Relaxed structures from a DFT study of these cases:
- a C dangling bond (backed by three Si) with added O near the interface of SiO2 on the polar faces of 4H-SiC
- a C dangling bond (backed by three Si) near the interface of SiO2 on the polar faces of 4H-SiC

They can include metastable forms and reference structures, such as a clean host or a free molecule. Learned potentials proposed many of the starting structures, and made any amorphous part.

A periodic cell (C91H7O64Si120, charge -1), relaxed in r2SCAN:
282
Lattice="11.0972 0 0 -0.4268 11.089 0 -0.8096 0.6209 25.9901" pbc="T T T"
C 4.071 4.666 0.501
C 4.939 1.618 0.604
C 3.153 7.611 0.636
C 7.948 1.038 0.748
C 0.954 5.299 0.722
C 6.153 6.862 0.702
C 8.263 9.024 0.699
C 2.314 10.569 0.717
C 10.833 0.1 0.756
C 9.981 3.059 0.787
C 7.013 3.89 0.785
C 9.167 6.067 0.815
C 0.171 8.289 0.795
C 5.29 9.807 0.774
C 1.827 2.371 0.87
Si 3.563 2.886 1.039
Si 2.745 5.834 1.167
Si 6.572 2.171 1.342
Si 5.722 5.131 1.3
Si 4.864 8.079 1.325
Si 1.888 8.826 1.32
Si 7.019 10.319 1.264
Si 4.024 11.055 1.334
Si 1.446 0.648 1.374
Si 0.573 3.585 1.391
Si 8.714 4.317 1.389
Si -0.235 6.584 1.429
Si 7.841 7.322 1.35
Si 9.969 9.497 1.366
Si 9.625 1.364 1.49
C 2.742 5.838 3.125
C 6.588 2.152 3.236
C 3.641 2.904 3.164
C 5.726 5.115 3.203
C 7.868 7.32 3.236
C 4.869 8.071 3.214
C 1.897 8.808 3.219
C 7.024 10.309 3.19
C 4.027 11.039 3.224
C 1.461 0.662 3.263
C 9.597 1.387 3.33
C 0.605 3.611 3.274
C 8.727 4.358 3.267
C -0.231 6.572 3.287
C 9.992 9.52 3.255
Si 6.16 0.432 3.848
Si 3.188 1.203 3.83
Si 5.294 3.384 3.838
Si 2.355 4.105 3.8
Si 4.44 6.337 3.817
Si 1.493 7.07 3.838
Si 6.582 8.571 3.83
Si 3.599 9.313 3.849
Si 0.207 1.894 3.912
Si 8.29 2.631 3.883
Si 10.439 4.843 3.892
Si 7.429 5.595 3.853
Si 9.575 7.805 3.882
Si 0.614 10.028 3.873
Si 8.719 10.751 3.89
C 2.339 4.125 5.733
C 4.449 6.343 5.73
C 1.489 7.074 5.743
C 6.585 8.566 5.737
C 6.165 0.418 5.751
C 3.181 1.172 5.755
C 0.198 1.896 5.795
C 8.295 2.632 5.771
C 5.319 3.384 5.754
C 10.437 4.852 5.775
C 7.439 5.598 5.751
C 9.58 7.809 5.771
C 3.602 9.305 5.754
C 0.616 10.027 5.775
C 8.719 10.755 5.778
Si 1.482 0.669 6.395
Si 9.577 1.396 6.381
Si 6.583 2.14 6.375
Si 3.612 2.893 6.375
Si 0.639 3.629 6.375
Si 8.724 4.362 6.371
Si 5.727 5.11 6.36
Si 2.757 5.841 6.374
Si -0.22 6.58 6.368
Si 7.86 7.329 6.36
Si 4.878 8.067 6.364
Si 1.904 8.798 6.382
Si 10.007 9.533 6.395
Si 7.009 10.279 6.389
Si 4.03 11.029 6.381
C 7.86 7.335 8.243
C 1.477 0.672 8.294
C 9.575 1.393 8.261
C 6.581 2.128 8.265
C 3.612 2.887 8.287
C 0.642 3.63 8.262
C 8.728 4.359 8.255
C 5.725 5.115 8.251
C 2.756 5.844 8.282
C -0.215 6.585 8.251
C 4.884 8.067 8.268
C 1.905 8.799 8.281
C 10.009 9.538 8.286
C 7.012 10.282 8.289
C 4.033 11.023 8.287
Si 6.99 3.86 8.841
Si 9.16 6.116 8.83
Si 7.873 0.92 8.916
Si 4.88 1.654 8.937
Si 1.909 2.403 8.923
Si 10.038 3.108 8.852
Si 4.031 4.61 8.917
Si 1.051 5.348 8.91
Si 6.161 6.834 8.89
Si 3.186 7.568 8.915
Si 0.197 8.304 8.902
Si 8.295 9.049 8.904
Si 5.306 9.787 8.92
Si 2.33 10.525 8.915
Si -0.665 11.269 8.908
C 10.05 3.097 10.719
C 6.984 3.851 10.696
C 9.161 6.122 10.683
C 7.878 0.924 10.833
C 1.907 2.411 10.836
C 4.036 4.612 10.831
C 1.05 5.346 10.827
C 6.165 6.833 10.793
C 3.192 7.57 10.828
C 0.193 8.298 10.799
C 8.295 9.048 10.805
C 5.309 9.787 10.831
C 2.326 10.526 10.809
C -0.668 11.276 10.806
C 4.879 1.653 10.874
Si 8.731 4.357 11.111
Si 1.472 0.677 11.415
Si 5.77 5.095 11.396
Si -0.258 6.564 11.405
Si 7.881 7.302 11.396
Si 1.896 8.802 11.426
Si 10.013 9.545 11.404
Si 7.02 10.281 11.447
Si 9.587 1.427 11.458
Si 6.605 2.166 11.457
Si 3.6 2.903 11.504
Si 0.603 3.624 11.461
Si 2.763 5.846 11.46
Si 4.901 8.063 11.468
Si 4.021 11 11.483
C 8.738 4.341 12.837
C 1.477 0.678 13.276
C 5.815 5.082 13.28
C -0.285 6.536 13.311
C 7.9 7.273 13.297
C 1.879 8.799 13.306
C 10.016 9.561 13.278
C 7.021 10.281 13.339
C 9.585 1.454 13.444
C 6.619 2.178 13.395
C 0.565 3.628 13.421
C 2.783 5.861 13.37
C 4.919 8.057 13.416
C 4.02 10.982 13.41
C 3.583 2.922 13.473
Si 7.636 5.44 13.811
Si 8.355 2.881 13.895
Si 10.195 4.795 13.864
Si 4.554 6.301 13.933
Si 1.421 7.075 13.909
Si 9.595 7.817 13.862
Si 0.618 10.047 13.898
Si 8.729 10.779 13.943
Si 6.169 0.428 13.975
Si 3.164 1.148 13.973
Si 0.228 1.876 14.003
Si 5.348 3.414 13.973
Si 6.662 8.529 13.976
Si 3.558 9.218 14.043
Si 2.248 4.197 14.052
C 8.719 4.41 15.163
H 1.262 7.149 15.356
O 9.537 7.95 15.495
O 0.672 10.214 15.547
O 6.058 0.426 15.592
O 2.961 1.025 15.607
O 5.513 3.627 15.607
O 4.792 6.168 15.565
O 6.987 8.567 15.611
O 8.733 10.522 15.578
O 0.437 1.664 15.666
O 1.996 4.484 15.671
O 3.337 8.943 15.664
Si 8.485 9.011 16.147
Si 1.535 0.546 16.238
H 8.698 4.45 16.249
Si 5.189 4.918 16.532
H 10.403 1.767 17.073
Si 2.402 5.134 17.108
O 2.451 6.752 17.107
Si 3.093 8.246 17.125
Si 6.222 0.746 17.154
O 7.447 1.785 17.314
O 3.883 4.571 17.42
O 4.883 1.455 17.745
O 6.279 5.291 17.66
O 8.754 8.962 17.715
O 4.554 8.18 17.802
O 1.228 11.502 17.839
O 10.02 1.535 17.93
O 6.081 10.408 17.881
O 2.109 9.111 18.076
O 1.5 4.58 18.329
Si 8.612 2.151 18.378
O 8.721 3.774 18.511
O 8.95 6.48 18.696
Si 5.582 9.072 18.661
Si 8.397 7.987 18.952
Si 1.493 10.326 18.955
Si 4.56 2.215 19.147
O 6.785 8.072 19.067
O 2.998 2.603 19.275
Si 5.889 5.04 19.258
O 5.498 3.483 19.402
Si 8.709 5.074 19.484
Si 1.886 3.702 19.657
H 4.838 5.933 19.732
O 0.085 9.99 19.657
O 8.181 1.435 19.762
O 4.854 9.559 20.003
O 7.235 5.23 20.137
O 0.531 2.99 20.185
O 2.516 10.681 20.179
O 4.984 1.166 20.289
O 9.064 8.578 20.284
O 9.812 4.863 20.634
Si 4.066 10.777 20.698
Si -0.982 9.675 20.833
O 2.438 4.654 20.87
Si 8.694 1.153 21.267
Si -0.504 3.598 21.294
O 9.29 10.984 21.297
O 9.53 2.472 21.711
O 1.024 6.68 21.738
O -0.222 9.007 22.095
O 7.382 0.893 22.183
Si 1.657 5.245 22.178
O 4.525 10.698 22.246
O 0.42 4.21 22.487
Si 0.174 7.599 22.768
Si 5.651 11.555 23.071
O 9.924 6.778 23.188
O 2.559 5.544 23.476
O 5.341 1.682 23.783
O 8.797 4.459 24.099
O 1.112 7.816 24.07
O 2.819 1.38 24.165
O 4.091 3.703 24.195
O 9.724 2.034 24.305
O 5.086 5.978 24.312
O 3.912 8.152 24.28
O 6.651 8.262 24.272
O 2.284 10.015 24.306
O 8.712 10.372 24.333
O 6.164 10.675 24.313
O 0 11.3 24.304
Si 9.551 5.876 24.476
Si 3.666 5.171 24.608
Si 4.106 2.195 24.695
Si 5.31 7.5 24.824
Si 2.405 8.494 24.777
Si 7.31 9.676 24.837
Si 1.516 11.311 24.848
Si 9.632 11.641 24.881
Si 8.778 3.125 25.054
O 7.438 2.134 25.344
O -0.142 5.683 25.289
O 8.503 6.766 25.35
O 1.704 3.233 25.588
H 6.234 4.504 25.68
H -0.665 8.861 25.69
H 4.448 10.431 25.671

A periodic cell (C91H7O64Si120, net moment 1 μB), relaxed in r2SCAN:
282
Lattice="11.0972 0 0 -0.4268 11.089 0 -0.8096 0.6209 25.9901" pbc="T T T"
O 2.6 2.688 0.019
C 4.15 4.723 0.496
C 5.017 1.619 0.614
C 3.165 7.618 0.625
C 7.966 1.024 0.735
C 0.972 5.282 0.719
C 6.182 6.891 0.687
C 8.268 9.025 0.693
C 2.323 10.571 0.737
C 10.808 0.071 0.766
C 1.552 2.282 0.789
C 9.929 3.059 0.797
C 7.023 3.904 0.784
C 9.183 6.07 0.814
C 0.181 8.286 0.796
C 5.295 9.815 0.768
Si 3.83 2.976 1.109
Si 2.762 5.845 1.163
Si 6.635 2.172 1.347
Si 5.774 5.181 1.296
Si 7.859 7.333 1.349
Si 4.876 8.087 1.32
Si 1.897 8.818 1.329
Si 7.025 10.316 1.262
Si 4.039 11.056 1.344
Si 1.399 0.569 1.392
Si 0.481 3.608 1.411
Si 8.705 4.332 1.401
Si -0.222 6.582 1.431
Si 9.96 9.476 1.376
Si 9.619 1.352 1.496
C 3.592 2.896 3.059
C 2.74 5.842 3.114
C 6.589 2.153 3.23
C 5.724 5.123 3.192
C 7.867 7.32 3.234
C 4.869 8.072 3.207
C 1.896 8.804 3.222
C 7.023 10.309 3.184
C 4.028 11.038 3.223
C 1.442 0.644 3.268
C 9.586 1.383 3.33
C 0.58 3.614 3.279
C 8.719 4.363 3.272
C -0.232 6.571 3.287
C 9.986 9.512 3.259
Si 3.168 1.176 3.814
Si 5.294 3.39 3.809
Si 2.321 4.122 3.782
Si 4.437 6.343 3.816
Si 1.488 7.07 3.844
Si 6.581 8.571 3.832
Si 6.162 0.429 3.851
Si 0.191 1.888 3.92
Si 8.288 2.635 3.892
Si 10.423 4.852 3.907
Si 7.427 5.599 3.862
Si 9.571 7.801 3.891
Si 3.597 9.308 3.853
Si 0.604 10.011 3.888
Si 8.714 10.745 3.896
C 6.16 0.416 5.744
C 3.173 1.176 5.731
C 5.294 3.379 5.718
C 2.333 4.119 5.708
C 4.442 6.344 5.72
C 1.483 7.071 5.741
C 6.58 8.564 5.733
C 3.597 9.304 5.75
C 0.188 1.893 5.792
C 8.287 2.632 5.771
C 10.429 4.853 5.779
C 7.43 5.596 5.75
C 9.574 7.804 5.772
C 0.61 10.021 5.778
C 8.714 10.752 5.777
Si 1.473 0.666 6.394
Si 9.568 1.393 6.387
Si 6.572 2.138 6.368
Si 3.599 2.89 6.371
Si 0.631 3.627 6.374
Si 8.715 4.362 6.379
Si 5.715 5.11 6.353
Si 2.752 5.839 6.371
Si -0.226 6.579 6.376
Si 7.854 7.327 6.366
Si 4.874 8.067 6.366
Si 1.899 8.794 6.388
Si 9.999 9.528 6.402
Si 7.004 10.277 6.393
Si 4.025 11.028 6.377
C 5.716 5.11 8.238
C 7.853 7.333 8.241
C 1.473 0.67 8.286
C 9.568 1.392 8.258
C 6.57 2.129 8.253
C 3.604 2.885 8.274
C 0.637 3.628 8.255
C 8.722 4.358 8.253
C 2.75 5.839 8.273
C -0.22 6.583 8.251
C 4.877 8.064 8.262
C 1.9 8.796 8.278
C 10.002 9.535 8.285
C 7.005 10.281 8.285
C 4.025 11.022 8.277
Si 6.983 3.858 8.839
Si 9.154 6.115 8.832
Si 7.865 0.919 8.915
Si 4.873 1.653 8.934
Si 1.902 2.401 8.922
Si 10.032 3.107 8.852
Si 4.024 4.607 8.914
Si 1.046 5.346 8.912
Si 6.155 6.831 8.888
Si 3.18 7.564 8.915
Si 0.191 8.302 8.906
Si 8.287 9.047 8.908
Si 5.299 9.785 8.919
Si 2.324 10.523 8.914
Si -0.671 11.267 8.909
C 10.046 3.096 10.714
C 6.978 3.849 10.69
C 9.155 6.12 10.681
C 7.871 0.923 10.827
C 1.901 2.409 10.83
C 4.031 4.609 10.824
C 1.045 5.343 10.823
C 6.159 6.829 10.787
C 3.186 7.566 10.823
C 0.187 8.296 10.796
C 8.289 9.046 10.802
C 5.303 9.784 10.825
C 2.321 10.524 10.804
C -0.673 11.275 10.802
C 4.873 1.651 10.866
Si 8.726 4.355 11.11
Si 1.467 0.675 11.414
Si 5.764 5.092 11.395
Si -0.263 6.562 11.405
Si 7.875 7.3 11.396
Si 1.891 8.799 11.425
Si 10.008 9.544 11.405
Si 7.013 10.28 11.446
Si 9.581 1.426 11.458
Si 6.599 2.164 11.455
Si 3.595 2.901 11.502
Si 0.599 3.622 11.462
Si 2.758 5.843 11.46
Si 4.895 8.06 11.467
Si 4.016 10.998 11.482
C 8.733 4.338 12.834
C 1.473 0.676 13.272
C 5.81 5.079 13.276
C -0.29 6.534 13.308
C 7.895 7.271 13.294
C 1.874 8.796 13.301
C 10.012 9.559 13.275
C 7.016 10.279 13.335
C 9.58 1.452 13.439
C 6.614 2.175 13.389
C 0.561 3.626 13.418
C 2.779 5.858 13.368
C 4.915 8.054 13.411
C 4.016 10.98 13.405
C 3.578 2.92 13.467
Si 7.631 5.437 13.809
Si 8.35 2.878 13.892
Si 10.19 4.793 13.862
Si 4.55 6.298 13.932
Si 1.416 7.073 13.907
Si 9.591 7.815 13.859
Si 0.614 10.045 13.896
Si 8.725 10.778 13.941
Si 6.165 0.427 13.972
Si 3.16 1.146 13.969
Si 0.223 1.873 14.001
Si 5.343 3.411 13.97
Si 6.658 8.527 13.974
Si 3.554 9.215 14.039
Si 2.244 4.194 14.052
C 8.713 4.407 15.16
H 1.257 7.147 15.355
O 9.534 7.948 15.491
O 0.67 10.212 15.544
O 6.057 0.431 15.589
O 2.96 1.025 15.602
O 5.51 3.622 15.602
O 4.792 6.162 15.562
O 6.985 8.566 15.609
O 8.73 10.522 15.574
O 0.434 1.66 15.662
O 1.995 4.478 15.671
O 3.332 8.94 15.657
Si 8.484 9.011 16.145
Si 1.535 0.544 16.234
H 8.693 4.448 16.246
Si 5.19 4.912 16.53
H 10.409 1.76 17.078
Si 2.404 5.129 17.108
O 2.45 6.746 17.103
Si 3.093 8.24 17.118
Si 6.228 0.743 17.151
O 7.452 1.783 17.316
O 3.885 4.565 17.419
O 6.283 5.28 17.656
O 8.759 8.961 17.711
O 4.889 1.446 17.753
O 4.558 8.171 17.786
O 1.232 11.501 17.834
O 10.025 1.532 17.937
O 6.092 10.401 17.871
O 2.112 9.105 18.072
O 1.507 4.576 18.336
Si 8.618 2.154 18.376
O 8.735 3.776 18.509
Si 5.589 9.061 18.641
O 8.965 6.481 18.701
Si 8.402 7.985 18.947
Si 1.495 10.322 18.946
O 6.789 8.061 19.055
Si 4.569 2.21 19.152
O 3.007 2.598 19.286
Si 5.897 5.035 19.254
O 5.506 3.478 19.41
Si 8.718 5.073 19.483
O 0.085 9.993 19.649
Si 1.895 3.699 19.66
H 4.845 5.928 19.729
O 8.185 1.451 19.769
O 4.858 9.549 19.983
O 7.243 5.227 20.135
O 0.542 2.99 20.201
O 2.517 10.672 20.176
O 4.986 1.159 20.3
O 9.06 8.582 20.282
O 9.815 4.861 20.643
Si 4.07 10.762 20.679
Si -0.984 9.681 20.819
O 2.449 4.651 20.88
Si 8.701 1.16 21.267
Si -0.499 3.599 21.3
O 9.292 10.987 21.299
O 9.542 2.47 21.734
O 1.049 6.691 21.751
O -0.219 9.018 22.086
O 7.387 0.897 22.19
Si 1.668 5.248 22.178
O 4.537 10.662 22.23
O 0.427 4.218 22.5
Si 0.189 7.619 22.76
Si 5.651 11.531 23.048
O 9.95 6.787 23.197
O 2.569 5.534 23.493
O 5.293 1.642 23.753
O 8.807 4.461 24.099
O 1.129 7.867 24.062
O 4.123 3.717 24.239
O 2.736 1.496 24.281
O 9.741 2.04 24.336
O 5.131 6.002 24.282
O 3.928 8.16 24.275
O 6.68 8.273 24.253
O 2.345 10.07 24.32
O 8.717 10.379 24.325
O 6.164 10.683 24.316
O 0.004 11.286 24.327
Si 9.568 5.876 24.47
Si 3.72 5.207 24.588
Si 4.13 2.2 24.704
Si 5.338 7.524 24.806
Si 2.427 8.529 24.766
Si 7.318 9.687 24.828
Si 1.515 11.321 24.875
Si 9.63 11.635 24.888
Si 8.768 3.129 25.051
O 7.42 2.14 25.329
O -0.123 5.657 25.289
O 8.523 6.762 25.352
H 6.255 4.519 25.68
H -0.658 8.858 25.691
H 4.456 10.442 25.665

A periodic cell (C91H7O64Si120, charge +1), relaxed in r2SCAN:
282
Lattice="11.0972 0 0 -0.4268 11.089 0 -0.8096 0.6209 25.9901" pbc="T T T"
C 4.088 4.663 0.49
C 4.947 1.639 0.629
C 1.98 2.455 0.589
C 3.161 7.632 0.624
C 10.826 0.097 0.733
C 7.944 1.033 0.731
C 0.989 5.237 0.695
C 6.161 6.87 0.69
C 8.268 9.021 0.69
C 2.3 10.617 0.736
C 9.996 3.018 0.767
C 7.031 3.888 0.769
C 9.19 6.052 0.796
C 0.187 8.268 0.79
C 5.287 9.82 0.767
Si 3.717 2.95 1.24
Si 2.769 5.854 1.175
Si 5.752 5.146 1.29
Si 7.851 7.321 1.345
Si 4.874 8.089 1.326
Si 1.887 8.829 1.339
Si 7.019 10.314 1.262
Si 1.376 0.626 1.406
Si 6.599 2.176 1.353
Si 0.493 3.58 1.449
Si 8.723 4.313 1.386
Si -0.237 6.575 1.446
Si 9.966 9.479 1.367
Si 4.03 11.06 1.355
Si 9.606 1.342 1.494
C 2.748 5.842 3.118
C 6.59 2.152 3.234
C 3.619 2.902 3.154
C 5.729 5.113 3.188
C 7.876 7.315 3.226
C 4.874 8.073 3.208
C 1.901 8.812 3.221
C 9.997 9.517 3.246
C 7.027 10.308 3.182
C 4.029 11.039 3.23
C 1.458 0.678 3.258
C 9.594 1.38 3.325
C 0.617 3.594 3.274
C 8.734 4.351 3.255
C -0.221 6.563 3.284
Si 2.349 4.13 3.826
Si 4.451 6.343 3.825
Si 6.588 8.569 3.836
Si 6.167 0.427 3.862
Si 3.187 1.18 3.855
Si 0.19 1.882 3.943
Si 8.291 2.627 3.895
Si 5.314 3.39 3.85
Si 10.428 4.849 3.907
Si 7.435 5.594 3.858
Si 1.499 7.074 3.853
Si 9.575 7.803 3.891
Si 3.606 9.309 3.864
Si 0.611 10.018 3.885
Si 8.716 10.742 3.9
C 6.167 0.416 5.75
C 5.311 3.381 5.743
C 2.34 4.125 5.729
C 7.441 5.594 5.743
C 4.452 6.343 5.724
C 1.492 7.074 5.742
C 6.588 8.563 5.731
C 3.18 1.174 5.752
C 0.195 1.895 5.801
C 8.294 2.63 5.769
C 10.441 4.848 5.772
C 9.584 7.806 5.766
C 3.605 9.304 5.753
C 0.618 10.03 5.771
C 8.72 10.752 5.775
Si 1.48 0.668 6.412
Si 9.572 1.392 6.398
Si 6.582 2.136 6.385
Si 3.611 2.893 6.393
Si 0.639 3.627 6.393
Si 8.722 4.359 6.383
Si 5.728 5.112 6.368
Si 2.762 5.845 6.388
Si -0.217 6.581 6.38
Si 7.862 7.327 6.37
Si 4.883 8.067 6.376
Si 1.907 8.799 6.395
Si 10.007 9.531 6.406
Si 7.011 10.276 6.401
Si 4.034 11.026 6.394
C 5.725 5.114 8.246
C -0.213 6.583 8.249
C 7.861 7.334 8.24
C 1.478 0.672 8.294
C 9.574 1.392 8.263
C 6.58 2.128 8.262
C 3.612 2.888 8.286
C 0.643 3.63 8.262
C 8.73 4.359 8.252
C 2.757 5.843 8.28
C 4.885 8.066 8.266
C 1.905 8.799 8.279
C 10.01 9.537 8.284
C 7.013 10.281 8.287
C 4.032 11.023 8.286
Si 6.991 3.86 8.848
Si 9.161 6.117 8.838
Si 7.872 0.919 8.927
Si 4.881 1.654 8.948
Si 1.909 2.403 8.935
Si 10.037 3.108 8.862
Si 4.032 4.611 8.927
Si 1.052 5.349 8.922
Si 6.163 6.834 8.898
Si 3.188 7.568 8.925
Si 0.197 8.303 8.911
Si 8.295 9.048 8.913
Si 5.307 9.786 8.93
Si 2.331 10.525 8.925
Si -0.665 11.268 8.919
C 10.05 3.098 10.719
C 6.984 3.851 10.695
C 9.161 6.122 10.683
C 7.877 0.925 10.832
C 1.907 2.412 10.836
C 4.037 4.612 10.83
C 1.051 5.346 10.827
C 6.165 6.833 10.792
C 3.192 7.571 10.827
C 0.193 8.298 10.798
C 8.295 9.048 10.804
C 5.308 9.787 10.83
C 2.326 10.527 10.809
C -0.669 11.277 10.806
C 4.879 1.653 10.872
Si 8.731 4.358 11.118
Si 1.472 0.678 11.423
Si 5.77 5.096 11.404
Si -0.259 6.564 11.413
Si 7.881 7.302 11.404
Si 1.896 8.802 11.433
Si 10.013 9.546 11.411
Si 9.586 1.429 11.467
Si 6.605 2.167 11.464
Si 3.6 2.904 11.512
Si 0.603 3.625 11.471
Si 2.764 5.847 11.468
Si 4.901 8.063 11.477
Si 7.019 10.282 11.454
Si 4.021 11.001 11.49
C 8.738 4.342 12.841
C 1.477 0.68 13.277
C 5.815 5.083 13.282
C -0.286 6.538 13.313
C 7.9 7.274 13.299
C 1.877 8.8 13.305
C 10.016 9.562 13.279
C 7.02 10.283 13.339
C 9.584 1.456 13.442
C 6.619 2.179 13.395
C 0.565 3.63 13.421
C 2.783 5.862 13.371
C 4.919 8.058 13.417
C 4.019 10.983 13.408
C 3.583 2.923 13.471
Si 7.635 5.441 13.816
Si 8.355 2.882 13.899
Si 10.194 4.796 13.87
Si 4.554 6.302 13.939
Si 1.42 7.076 13.913
Si 9.595 7.819 13.867
Si 0.618 10.049 13.902
Si 8.729 10.782 13.945
Si 6.168 0.43 13.977
Si 3.164 1.15 13.975
Si 0.227 1.877 14.007
Si 5.347 3.415 13.977
Si 6.662 8.531 13.981
Si 3.556 9.219 14.046
Si 2.247 4.198 14.057
C 8.718 4.411 15.166
H 1.259 7.151 15.36
O 9.537 7.955 15.497
O 0.672 10.218 15.548
O 6.051 0.431 15.591
O 2.962 1.031 15.607
O 5.511 3.626 15.608
O 4.793 6.166 15.567
O 6.988 8.572 15.613
O 8.733 10.53 15.577
O 0.434 1.666 15.667
O 1.996 4.483 15.672
O 3.329 8.945 15.662
Si 8.487 9.019 16.15
Si 1.535 0.551 16.238
H 8.698 4.452 16.252
Si 5.188 4.916 16.536
H 10.409 1.761 17.098
Si 2.402 5.135 17.11
O 2.445 6.751 17.105
Si 3.083 8.247 17.124
Si 6.224 0.748 17.153
O 7.45 1.789 17.306
O 3.882 4.57 17.424
O 6.28 5.284 17.664
O 8.758 8.976 17.717
O 4.89 1.452 17.76
O 4.546 8.181 17.796
O 1.229 11.511 17.839
O 6.088 10.407 17.874
O 10.018 1.531 17.953
O 2.095 9.109 18.075
O 1.501 4.581 18.335
Si 8.607 2.156 18.374
O 8.726 3.778 18.512
Si 5.584 9.069 18.643
O 8.954 6.491 18.689
Si 8.394 7.994 18.944
Si 1.485 10.329 18.947
O 6.783 8.067 19.055
Si 4.566 2.217 19.156
O 3.001 2.598 19.286
Si 5.89 5.043 19.261
O 5.498 3.486 19.424
Si 8.707 5.085 19.471
Si 1.891 3.699 19.652
H 4.839 5.937 19.737
O 0.071 10.018 19.656
O 8.157 1.449 19.764
O 4.861 9.557 19.991
O 7.239 5.237 20.138
O 0.537 2.994 20.197
O 2.508 10.671 20.18
O 4.975 1.168 20.31
O 9.052 8.588 20.285
O 9.814 4.885 20.627
Si 4.062 10.767 20.675
Si 10.093 9.699 20.815
O 2.443 4.652 20.878
Si 8.677 1.175 21.261
Si -0.513 3.614 21.276
O 9.264 10.997 21.316
O 9.517 2.494 21.709
O 1.066 6.714 21.743
O -0.236 9.034 22.087
O 7.365 0.927 22.203
Si 1.653 5.254 22.161
O 4.519 10.667 22.235
O 0.402 4.242 22.484
Si 0.2 7.641 22.741
Si 5.638 11.521 23.05
O 9.982 6.779 23.201
O 2.538 5.53 23.497
O 5.265 1.584 23.827
O 8.835 4.444 24.099
O 1.129 7.903 24.056
O 4.125 3.707 24.215
O 2.677 1.552 24.317
O 9.657 1.964 24.254
O 5.092 5.989 24.302
O 3.93 8.176 24.271
O 6.682 8.231 24.271
O 2.372 10.104 24.346
O 8.733 10.311 24.328
O 6.178 10.653 24.3
O -0.001 11.258 24.306
Si 9.589 5.858 24.449
Si 3.683 5.181 24.579
Si 4.102 2.207 24.72
Si 5.32 7.51 24.807
Si 2.431 8.549 24.757
Si 7.317 9.654 24.82
Si 9.618 11.599 24.842
Si 1.499 11.334 24.867
Si 8.777 3.09 25.016
O 7.407 2.152 25.337
O -0.087 5.667 25.303
O 8.566 6.755 25.347
O 0.928 3.229 25.357
H 6.249 4.494 25.665
H -0.645 8.839 25.685
H 4.45 10.45 25.664
